Simulation summary

At the LDA (Quantum ESPRESSO, on a learned potential's structure) level, the Cl-doped Ru (10-11) GB (substitutional, tight site) shows a GB segregation energy E_seg per defect of -1.86 eV.
According to HSE06 (PySCF), the oxidative addition of the H3C–SiH3 bond to AlBr has an energy of the insertion transition state relative to the free reactants of 166.65 kJ mol⁻¹, a product energy relative to separated reactants of -73.53 kJ mol⁻¹ and a singlet–triplet gap of the inserting species of 258.29 kJ mol⁻¹.
At the PET-MAD (a learned potential) level, the Rh Σ5(310) GB with S_i (site 1) + B_i (site 2) shows a GB segregation energy E_seg per defect of -1.49 eV and a grain boundary excess volume of 0.946 Å.
According to r²SCAN, interstitial In in the amorphous film of an a-Ti0.50Si0.50/Si contact (site 2, 2 Ti and 7 Si neighbors, sample 25) has an excess volume introduced by the dopant of 15.3 Å^3, a residual energy following removal of the dopant impurity of 0.052 eV and a magnitude of the volume change remaining once the dopant is removed of 1.1 Å^3.
At the PET-MAD (a learned potential) level, the Mo Σ17(334) GB + one Mo vacancy (tight site) shows a GB segregation energy E_seg per defect of -2.64 eV and a grain boundary excess volume of 0.146 Å.
According to PET-MAD (a learned potential, unrelaxed), S_Ge on the film side of the a-Ti0.62(Si,Ge)0.38/Si0.5Ge0.5 interface (site 7, coordinated by 8 Ti and 1 Si, sample 3) has a dopant segregation energy referenced to the bulk of -2.29 eV.
According to r²SCAN (VASP, free layers: 2, k points: 12, layers: 6, spin orbit: False), the tantalum (110) surface with adsorbed O atoms has an Ead of O at 1/4 ML coverage of -5.29 eV and an adsorption-induced work-function shift ΔΦ at θ = 1/4 ML of -0.37 eV.
At the r²SCAN (our DFT code, on a learned potential's structure) level, the Mo Σ5(310) STGB with S_Mo at the loose site shows a GB resistance-area product (RA) of 1.216 fΩ m².
According to PET-MAD (a learned potential), a Σ5(310) grain boundary in Mo with O in hole 1 and C in hole 2 and C for its roomy atom has a GB segregation energy E_seg per defect of -1.72 eV and a grain boundary excess volume of 1.57 Å.
According to the mean of r²SCAN and BEEF-vdW, oxygen on Os(0001) at +5% strain has an Ead of O at 1/4 ML coverage of -2.86 eV, a differential O chemisorption energy (1/4 → 1/2 ML) of -2.23 eV, an incremental adsorption energy of O from 1/2 to 1 ML coverage of -1.81 eV, an adsorption-induced work-function shift ΔΦ at θ = 1/4 ML of 0.00 eV, a perpendicular O vibrational frequency at 1/4 ML of 441 cm-1 and an energy to exchange the top two layers with adsorbed oxygen of 0.00 eV/atom.
According to a tunnelling model on HSE06 + spin-orbit coupling, a-Co0.50Si0.50/Si (contact sample 2, dopant: As_Si, plane 4, site 2, NN: 4 Si) has a log10(contact resistivity in ohm-cm²) of -9.40.
At the a tunnelling model on r²SCAN (VASP, relaxed, k points: 3, spin orbit: False) level, Si0.5Ge0.5 contacted by amorphous Ti0.50(Si,Ge)0.50 (wide sample 6) with the Si atom at site 1 of plane 4 (first neighbours: 1 Ge, 3 Si) replaced by Sb shows a log10(contact resistivity in ohm-cm²) of -9.25.